Computed values

Compound, Space group, System, Theory, Remark, Result
a-Al₂O₃ with 7.2 F/nm², -, "ligand transfer F* + AlCl(CH3)2 → CH3* + AlFCl(CH3), which hands CH3 to a top Al atom (originally bonded to 2 O and 2 F), 1.11 nm^2 surface supercell", RPBE//r2SCAN+rVV10, "not checked against measurements; one patch of a glass that a learned potential made; the surface is metastable, as it has a lower form", "binding energy of the reactant on the surface before reaction (negative if bound) -0.90 eV; reaction energy ΔE = E(separated products) − E(separated reactants) -0.06 eV; reaction energy from the separated reactants to the adsorbed products, before desorption -0.44 eV; desorption energy (E_des) of the gas-phase product 0.38 eV"
amorphous InGaZnO4 of low density (5.24 g/cm³), -, "Zn atom (bonded to 4 O; 3.63 Å from the defect) at an O vacancy (charge +2; the missing O was bonded to 2 Ga and 1 Zn; nearest metals Zn at 2.8 Å, Ga at 3.0 Å, Ga at 3.1 Å, Ga at 3.1 Å and Zn at 3.1 Å)", HSE06 on r2SCAN geometries, such values missed their lab check; a learned potential made the glass; includes a lasting rearrangement of the glass, C_Q(⁶⁷Zn) 24.4 MHz
monoclinic HfO₂, No. 14, "Hf interstitial, spin state with total moment 1 μB for defect charge +3 and 0 μB for defect charge +2", r²SCAN, such energies were too low in their lab check, "vertical transition energy for radiative electron capture, initial charge state +3 0.76 eV; vertical defect-to-conduction-band transition energy, initial charge +2 2.25 eV"
the gas-phase dissociative electron attachment e⁻ + GeClBr → GeCl + Br⁻, -, -, PBE0-D3(BJ)//ωB97X-D3(BJ), not checked against measurements, thermochemical threshold at 0 K 0.24 eV
Nb-Rh compound NbRh, No. 123, cell and coordinates from the r²SCAN meta-GGA, r2SCAN with spin–orbit coupling, the lattice has imaginary phonons at 295 K in one or more functionals, "resistivity–mean free path product for transport along a, constant-λ approximation 5.88 ×10⁻¹⁶ Ω m²; resistivity–mean free path product for transport along c, constant-λ approximation 5.75 ×10⁻¹⁶ Ω m²; ρλ product (constant mean free path, from the direction-averaged conductivity) 5.84 ×10⁻¹⁶ Ω m²"
the gas-phase dissociation GaH(NEtMe) → Ga(NEtMe) + H, -, -, PBE0-D3(BJ)//ωB97X-D3(BJ), not checked against measurements, D_0 1.30 eV
interstitial O at the coincidence interface of Al3Sc(111) with Si-terminated 3C-SiC(111), -, "one solute per 1.16 nm² of interface, lattice-matched at 4:13 surface cells with a 13.9° twist, mismatch strain of 4.1% and 4.1% taken up by SiC", GGA-PBEsol, "not checked against measurements; an idealized interface, with no sites tried inside the SiC", "segregation energy for the energetically preferred site, interstitial solute in bulk Al₃Sc as reference (negative = stable segregation) -1.32 eV"
Mo(C₂H₅)I₃/Mo(110) adsorption system, -, -, rev-vdW-DF2, "some starts fell apart, so it may be short-lived", longest Mo–I bond in the adsorbed species 3.00 Å
an extra Rh atom in amorphous Si3N4, -, "charge 0, mean over cells", PBEsol on r2SCAN geometries, not checked against measurements; a learned potential made the glass; the guest binds to a flaw of the glass in some cells; a lower path may be missing, diffusion barrier for 10 Å of travel starting at the global-minimum site 2.75 eV
CaZrO₃ crystallized in a perovskite lattice, -, "film with -2% biaxial strain in the (111) plane, P21/c symmetry, pseudocubic frame with a ≤ b ≤ c, single-domain state at constant strain and 0 K", GGA-PBEsol, not checked against measurements, mean static dielectric constant ε0 35.3; zero-frequency dielectric constant for E ⊥ film plane 40.7; static dielectric constant along a 46.4; static relative permittivity along the b axis 29.8; total (ionic + electronic) dielectric constant in the c direction 29.8
SiHF₃(a) → SiF₃(a) + H(a) on the W(110) facet, -, -, harmonic transition-state theory on RPBE//rev-vdW-DF2, "it probably has a faster way to split; no saddle was found on the path; the reactant is unbound in this method, so this means little", log10 of the rate constant of the forward reaction in s⁻¹ at 200 °C 13.0; log10 of the rate constant of the forward reaction in s⁻¹ at 300 °C 13.1; log10 of the rate constant of the forward reaction in s⁻¹ at 400 °C 13.1
(0001) face of ruthenium with 25% of its hcp hollows filled by oxygen in a 2×2 superstructure, -, "C atom (in C8H13Pt; bonded to 3 H and Pt; one of 2 alike) of the adsorbed product of the step Pt(MeCp)Me3 → Pt(MeCp)Me2* + Me*, adsorbate coverage of 0.99 per nm²", PBEsol ΔSCF on r2SCAN+rVV10 geometries, not checked against measurements; the product may have lower forms, C 1s XPS chemical shift vs. C bonded to 3 H and Pt in gas-phase (MeCp)PtMe3 (adsorbate-free surface work function added) -0.42 eV